hybrid DFT (HSE06) run on Chevrel-phase LaMo6Se8 finished: DOS within ~0.4 eV of E_F = 0.275 states/eV per atom
vdW-DF2 run on RuPt8 in I4/mmm finished: DOS within ~0.4 eV of E_F = 1.765 states/eV per atom
OFR2 run on Ca2Pt3PdSi4 in C222, No. 21 finished: DOS within ~0.4 eV of E_F = 0.446 states/eV per atom
DFT (r2SCAN) run on Ca5AuSi2 in Fmmm, Ga substituting for Si, 1 in 8 finished: DOS within ~0.4 eV of E_F = 0.571 states/eV per atom
DFT (r2SCAN) run on HfCr2Al5 in C2/m, No. 12, Nb_Hf center, sublattice concentration 1/4 finished: DOS within ~0.4 eV of E_F = 0.367 states/eV per atom, spin polarization near the Fermi level = -15.30 %, total spin magnetic moment of the cell = 26.33 μ_B, maximum local spin moment = 3.256 μ_B
DFT (LDA) run on TaIr4Al5 in P4/mmm, No. 123 finished: DOS within ~0.4 eV of E_F = 0.279 states/eV per atom
DFT (r2SCAN) run on Mg3FeAl9Si5 in P31m, No. 157, Bi_Si center (site 2 of 2), sublattice concentration 1/15 finished: DOS within ~0.4 eV of E_F = 0.226 states/eV per atom
OFR2 run on Ti5NiSb3 in P63/mcm, No. 193 finished: DOS within ~0.4 eV of E_F = 0.771 states/eV per atom
OFR2 run on Si3C in P-3m1, No. 164 finished: DOS within ~0.4 eV of E_F = 0.176 states/eV per atom
hybrid DFT (HSE06) run on beta-MoGe2 in I4/mmm, Mn substituting for Ge, 25% Mn finished: DOS within ~0.4 eV of E_F = 0.397 states/eV per atom, spin polarization near the Fermi level = 54.69 %, total spin magnetic moment of the cell = 3.198 μ_B, maximum local spin moment = 4.160 μ_B
HISS run on ordered W0.5Mo1.5CuAl5 in Cmmm, No. 65, Mo_Al× center (next to 6 Al, 2 Cu, 2 Mo and 2 W), calculated in a cell of 32 atoms finished: DOS within ~0.4 eV of E_F = 0.184 states/eV per atom
DFT (LDA) run on Ag2F5 in P-1, Cd substituting for Ag (site 3 of 4), 1 in 8 finished: DOS within ~0.4 eV of E_F = 0.281 states/eV per atom